Q: What does r²SCAN on HSE06 geometries give for cobalt in an interstitial position in 4H-carborundum in P6$_{3}$mc, hexagonal (4H polytype, charge 0, spin 1/2, about Cs symmetry, nucleus: C with 4 Si at 1.84 to 1.97 Å and 1 Co at 2.03 Å, 2.03 Å from the atom with the most spin) (remark: this charge is never the stable one; in a test radical the isotropic part was over 25% off the all-electron value)?
A: The ¹³C Fermi contact term a is 6.58 MHz and the anisotropic ¹³C HFC A$_{aniso}$ (A∥ = A$_{iso}$ + 2A_aniso) is -2.40 MHz.